{"compound": "ScCo2Sn", "space_group": "Fm-3m", "system": "+3% biaxial strain in the (001) plane", "method": "PBEsol", "calculated energy band gap [eV]": 0.00}